Q: What does r2SCAN+rVV10 give for As2BaOs2 [I4/mmm, No. 139]?
A: The ΔEf is -0.46 eV per atom.

Task: estimate the DFT (r2SCAN) result for PdSnF6 [I4/m].
Answer: net magnetization 0.00 Bohr magnetons per atom

Task: estimate the DFT (r2SCAN) result for Cu4PtO5 [P2/m].
Answer: density 7.85 g/cm³, E_hull (compound itself excluded from the hull) 11 meV atom⁻¹ and crystal binding energy relative to isolated atoms 4.26 eV per atom

Task: estimate the hybrid DFT (HSE06) result for MgN2Ti [R-3m, No. 166].
Answer: calculated minimum direct energy gap 2.57 eV

Task: estimate the DFT (HSE06) result for ZnVF4 [I41md] (start: HSE06).
Answer: HSE06 generalized Kohn–Sham gap underlying the G₀W₀ calculation 2.49 eV

Task: estimate the DFT (r2SCAN) result for Cu3Ni [Pm-3m, No. 221].
Answer: average volume per atom 11.1 Å3/atom

Task: estimate the r2SCAN+U result for Al3Fe2O12Sc3 [Ia-3d, No. 230].
Answer: shear elastic modulus 89 GPa and E-modulus 230 GPa

Q: What does DFT (r2SCAN) give for GeMn [P6_3/mmc, No. 194]?
A: The ΔEf is -0.12 eV per atom.

Q: What does optB86b-vdW give for ClPaSe2 [P2_1/m, No. 11]?
A: The density is 6.76 g/cm³.

Task: estimate the DFT (r2SCAN) result for Cl2Co [P4_2/nmc, No. 137].
Answer: maximum local magnetic moment 2.46 Bohr magnetons, magnetization 0.00 T and energy advantage of parallel spin alignment over the best alternative arrangement -38.9 meV per magnetic atom
As measured, Cl2Co (rhombohedral, R-3m) has an ordered moment of 3.1 μB (for Co, neutron diffraction).

Task: estimate the DFT (PBE) result for Ni2Si3Ta3 [Cmcm, No. 63] (nonmagnetic calculation).
Answer: average volume per atom 14.0 Å3/atom

Task: estimate the rev-vdW-DF2 result for AgGaCl4 [P-1].
Answer: net magnetization 0.00 Bohr magnetons per atom